Computed values

ThBi2 (space group P4/nmm), pressurized to 2 GPa / DFT-r2SCAN / density of states within about 0.2 eV of the Fermi level 0.370 states/eV per atom
Cu3Al5 (space group Pm) / DFT-PBEsol / density of states within about 0.2 eV of the Fermi level 0.301 states/eV per atom
InBP2 (space group R3m) / DFT-PBEsol / density of states within about 0.2 eV of the Fermi level 0.099 states/eV per atom
Ni2AlSb (space group P4mm), (100)-plane biaxial strain: +3%, cell clamped out of plane / DFT-PBE / density of states within about 0.2 eV of the Fermi level 0.436 states/eV per atom / mean Fermi velocity 4.758 10⁵ m/s / mean in-plane stress, positive in tension 6.810 GPa
SnTiS2Se2 (space group P2/m), same cell size and shape as SnHfS2Se2 / PBE+D3(BJ) / density of states within about 0.2 eV of the Fermi level 0.287 states/eV per atom
rock-salt TiN (space group Fm-3m) / DFT-PBEsol / density of states within about 0.2 eV of the Fermi level 0.417 states/eV per atom / mean Fermi velocity 7.160 10⁵ m/s
Pd (space group Fm-3m) / DFT-PBEsol / density of states within about 0.2 eV of the Fermi level 2.122 states/eV per atom / mean Fermi velocity 2.970 10⁵ m/s / shear modulus (Hill average) 55.57 GPa / Young's modulus (Hill average) 152.9 GPa / elastic constant C11 246.5 GPa / elastic constant C12 184.0 GPa [experimental value: shear modulus 43.5 GPa (fcc), Young's modulus 123 GPa (polycrystal, 293 K), C11 224 GPa (fcc), C12 176.1 GPa (0 K, adiabatic)]
rock-salt HfN (space group Fm-3m), +0.5% biaxial strain in the (001) plane / rSCAN / density of states within about 0.2 eV of the Fermi level 0.287 states/eV per atom / mean Fermi velocity 11.35 10⁵ m/s